Simulation summary

Calculations on thermal ALD of MoSi2 on Mo/Si-terminated tetragonal MoSi2(110) from MoF5, then SiH3CH3 (doses: 10 Pa for 2 s then 100 Pa for 10 s, with 5 s purges) with a mean-field microkinetic model on optB88-vdW//rev-vdW-DF2 (worse than guessing on published processes) (remark: this model missed its lab check; growth from the precursor alone may be false; saturation is unsure, as dense layers rebuild the surface; no growth of MoSi2, with solid C favoured; that may be false, as this functional puts deposition too far uphill) yield a net Mo growth per cycle (300 °C) of 0.00 atoms/nm², a net Si growth per cycle (300 °C) of 0.00 atoms/nm², a net Mo growth per cycle (400 °C) of 0.00 atoms/nm² and a net Si growth per cycle (400 °C) of 0.00 atoms/nm². With a mean-field microkinetic model on rev-vdW-DF2 (worse than guessing on published processes), we obtain for Mo(C₆H₆)₂/SiH₄ thermal ALD of Mo₅Si₃ (Mo(C₆H₆)₂ dosed first) on Si-terminated Mo₅Si₃(110) (doses: 10 Pa for 2 s then 100 Pa for 10 s, with 5 s purges) (remark: this model missed its lab check; the model has no sink for the precursor's carbon, so any that stays limits growth; no growth of Mo5Si3; that may be false, as this functional puts deposition too far uphill; the lack of growth may be false, as a ligand can't leave in the model) a net Mo growth per cycle (100 °C) of 0.00 atoms/nm² and a net Si growth per cycle (100 °C) of 0.00 atoms/nm².